DFT results

Within rev-vdW-DF2, hexagonal MgSc2N [P63/mmc] is found to have a density of states N(E) averaged over approximately EF ± 0.2 eV of 0.975 states/eV per atom.
cubic Pd3Al [Pm-3m] (at the lattice parameters of Pd3In) was studied in mBEEF, where its density of states N(E) averaged over approximately EF ± 0.2 eV equals 0.839 states/eV per atom and its average Fermi velocity equals 3.366 10⁵ m/s.
cubic TaCu3 [Pm-3m] (at the lattice parameters of TaCo3) was studied in HSE06 hybrid DFT, where its density of states N(E) averaged over approximately EF ± 0.2 eV equals 0.777 states/eV per atom and its average Fermi velocity equals 3.256 10⁵ m/s.
Within r2SCAN meta-GGA, tetragonal ScRhIn5 [P4/mmm] is found to have a density of states N(E) averaged over approximately EF ± 0.2 eV of 0.297 states/eV per atom.